Task: estimate the r²SCAN result for Zr₄N₅ in No. 87.
Answer: total magnetic moment per atom 0.00 μB/atom

Q: What does r²SCAN+D4 give for Ac₂HPO₂ in No. 63?
A: The total magnetic moment per atom is 0.00 μB/atom.